DFT results

At the HLE17 level, the (10-11) face of FeNi6 (R-3, rhombohedral) (12.3 Å thick film) shows an electron work function of 4.78 eV. At the PET-OMAD-S (machine-learned potential) level, Ta3In (P4/mmm, tetragonal) shows a mean atomic volume of 18.4 Å^3/atom. According to DD-RSH-CAM, InGaSe2 (P-6m2, hexagonal) has a calculated widest band gap in the vicinity of the Fermi level of 1.534 eV and a calculated HOMO-LUMO energy gap ΔEHL of 1.534 eV. At the PET-OMat-S (machine-learned potential) level, CoNi2Cu (R-3m, rhombohedral) shows a lowest optical phonon frequency at Γ (imaginary shown as negative) of 97.06 cm⁻¹. At the r2SCAN+rVV10 level, a neutral vanadium-site vacancy (v_V) in Ta3VN4 (P-6m2, hexagonal) (32-atom host supercell) (remark: doubtful: the moment doesn't fit the electron count, so bands are partly filled on this k-mesh) shows a net spin magnetic moment per cell of 1.306 μ_B and a maximum atom-resolved spin moment of 0.614 μ_B. At the LDA level, a neutral Ru vacancy in Ru2BiO6 (P-31m) (27-atom cell, from the pure elements) (remark: doubtful: it includes the strain energy of another functional's geometry) shows a formation energy E_f of 3.84 eV. According to GGA-PBEsol, Pb2Si (Fm-3m, cubic) (remark: doubtful) has a DOS near EF (about ±0.4 eV) of 0.475 states/eV per atom. At the HISS level, Mg4PdAg2 (R-3m, rhombohedral) shows a DOS near EF (about ±0.4 eV) of 0.279 states/eV per atom. According to HISS, HfTa2Nb3C6 (P3m1, trigonal) has a DOS near EF (about ±0.4 eV) of 0.258 states/eV per atom. At the GGA-PBEsol level, Ti4Rh4AsP3 (P-43m, cubic) shows a formation energy from the elements of -0.99 eV atom⁻¹. According to EAM (force field), Pt8CuAg3 (P-4m2, tetragonal) (remark: doubtful: the cell and its end members may not have kept one structure) has a mixing enthalpy with respect to Fd-3m Pt2Ag and Fd-3m Pt2Cu of 3.551 meV per atom. According to r²SCAN, an Ag-for-Cu substitution (Ag_Cu) in RhCu2Al4 (Cmmm, orthorhombic) (1 in every 8 substituted) has a DOS near EF (about ±0.4 eV) of 0.218 states/eV per atom.